DFT results

compound & space group & case & method & remark & result \\
\hline
ordered In0.25Ga0.25Al0.5P0.5Sb0.5 & P2, no. 3 & - & HSE06 & - & shortest In–neighbor distance in the first coordination shell 2.580 angstrom; distance from In to its farthest first-shell neighbor 2.740 angstrom \\
In4Sn & C2/m, no. 12 & (001)-plane biaxial strain: -1.5% & r2SCAN & doubtful & shortest In–neighbor distance in the first coordination shell 3.246 angstrom \\